DFT results

the reaction H2O* + Cl* → HCl* + OH* on Si-terminated CoSi2(111); rev-vdW-DF2 (remark: not checked against measurements); ΔE<sub>r</sub> (each adsorbed species calculated separately) 0.36 eV
Ir_3 cluster on α-cristobalite SiO<sub>2</sub>(101) (2.4 OSiMe3/nm², 2.4 OH/nm²), minimum-energy configuration found, non-reacted with the surface; rev-vdW-DF2 (remark: the same calculation in r2SCAN+rVV10 missed its lab check; may include a change of the surface itself; an atom lies within the surface; rests on an intact structure that is metastable against reacting with the surface); binding energy per atom relative to isolated adatoms (positive = bound) 1.85 eV; energy cost of splitting off one atom as an isolated adatom 3.42 eV; formation energy per atom with respect to bulk metal 3.89 eV; cluster binding energy per atom with respect to atoms in vacuum (> 0 if bound) 3.81 eV
Nb at the Σ19 symmetric tilt grain boundary of bcc Mo with boundary plane (116) and tilt axis [1-10], 0.61 nm² per solute atom; r²SCAN (remark: not checked against measurements); solute energy at the fracture surface, left in place after cleavage, relative to substitutional solution in bulk Mo (negative = segregates) -0.05 eV
Mg and Sn co-doped wurtzite GaN (4.17% and 4.17% of cation sites, respectively), 0 GPa, Ga<sub>44</sub>Mg<sub>2</sub>Sn<sub>2</sub>N<sub>48</sub> quasirandom supercell, single configuration; r²SCAN (remark: not checked against measurements); open-circuit longitudinal sound velocity along the c axis 7.99 km s⁻¹
Rh(C<sub>2</sub>H<sub>5</sub>)F<sub>2</sub>* on Al/Rh-terminated RhAl(110); rev-vdW-DF2; q<sub>ads</sub> (Bader) -1.15 e; work function change upon adsorption at one adsorbate per 1.01 nm² -0.34 eV; highest harmonic wavenumber of the adsorbate 3018 1/cm
O vacancy near the SiO<sub>2</sub>/4H-SiC(11-20) interface, 4.9 Å into the amorphous SiO2 from interface 1, at a site bonded to 2 Si, Fermi level at the VBM of 4H-SiC, against O2 molecules; HSE06 (remark: one site in one model; not converged with the cell's size; not checked against measurements); E<sub>f</sub> (q = +2) 2.56 eV
a-InGaZnO<sub>4</sub> (cooling rate 3 K/ps), O atom (bonded to 1 Ga and 2 Zn; 3.94 Å from the defect) at interstitial H (charge -1; as a hydroxyl; nearest metals Zn at 2.5 Å, Ga at 2.7 Å, Ga at 2.8 Å, Zn at 2.8 Å and In at 2.9 Å); LAK on r2SCAN geometries (remark: such values missed their lab check; a learned potential made the glass; metals trap two of the electrons, and in HSE06 such forms are almost never as stable as charge +1); ¹⁷O QCC (C_Q) 4.83 MHz
Si(OSiH<sub>3</sub>)<sub>2</sub>F-OSiH<sub>3</sub>(aq), unreacted, with the bond to be attacked shown as a dash; ωB97M-V/SMD//B3LYP-D4; Si(central)–O(leaving) Wiberg index 0.75; q<sub>IAO</sub>(central Si) 2.02 e; intrinsic atomic orbital (IAO) charge of the departing oxygen -1.02 e; E(HOMO) -11.240 eV; E<sub>LUMO</sub> (possibly a diffuse state) 0.705 eV
the gas-phase dissociation GeMe3(CH2Ph) → GeMe2(CH2Ph) + CH3; r2SCAN-D4//ωB97X-D3(BJ) (remark: not checked against measurements); 0 K bond dissociation energy 3.13 eV
monoclinic (P21/c) HfO2 with Te on 6.25% of the cation sites, stress-free, one quasi-random Hf30Te2O64 cell; r2SCAN+rVV10 (remark: not checked against measurements); mean high-frequency relative permittivity 4.70
gaseous HfCl(OMe)2, name: chlorodimethoxohafnium; r2SCAN-D4//ωB97X-D3(BJ) (remark: not checked against measurements); vertical ionisation energy (VIE) 6.87 eV; IP_ad 6.53 eV; vertical electron affinity 0.43 eV; adiabatic EA 0.46 eV; anion vertical electron detachment energy (VEDE) 0.53 eV
β-Si3N4 (space group P63/m), Pt on Si's site, net spin 0 μB at charge 0 and 1 μB at charge -1; HISS (remark: a lower electronic state was found; such values missed their lab check); relaxation energy in charge state 0, from the equilibrium geometry of charge state -1 0.86 eV; S<sub>HR</sub> in charge state 0, from the geometry of charge state -1 27; effective phonon energy ħΩ in charge state 0, along the 0/-1 configuration coordinate 26 meV; relaxation energy in charge state -1, from the equilibrium geometry of charge state 0 0.87 eV; S<sub>HR</sub> in charge state -1, from the geometry of charge state 0 25; effective phonon energy ħΩ in charge state -1, along the 0/-1 configuration coordinate 28 meV